First-principles data

chalcopyrite AgGaS2 (I-42d), (102) surface
functional: r2SCAN+rVV10
surface energy: 0.6 J/m²

(101)-oriented Ir3Si surface (I4/mcm)
functional: PBEsol
surface energy: 2.6 J/m²

(10-10)-oriented Al3Ti2Hf3 surface (P63/mcm)
functional: r2SCAN
surface energy: 2.0 J/m²

Sm2Ir2Cu (Immm), (001) surface
functional: r2SCAN
surface energy: 1.3 J/m²

(001)-oriented SrMo2O16P4 surface (P21/c)
functional: r2SCAN
surface energy: 0.8 J/m²

MgCdSn2P4 (I-4), (105) surface
functional: r2SCAN
remark: may be polar
surface energy: 0.9 J/m²

(221)-oriented Nb3Bi4LiO14 surface (C2/c)
functional: r2SCAN+rVV10
surface energy: 0.9 J/m²

(110)-oriented Ga4GeSb2Se surface (I-4)
functional: r2SCAN
surface energy: 0.6 J/m²

(131)-oriented Cu3BiO6 surface (Cmmm)
functional: r2SCAN
remark: perhaps lowered by a distortion
surface energy: 0.5 J/m²

YBiTe (P4/nmm), (110) surface
functional: r2SCAN+rVV10
surface energy: 0.7 J/m²

(10-11)-oriented Sn2AgSe3 surface (P-3m1)
functional: r2SCAN+rVV10
surface energy: 0.5 J/m²

(120)-oriented In9Ni4Dy11 surface (Cmmm), non-spin-polarized
functional: r2SCAN
surface energy: 1.2 J/m²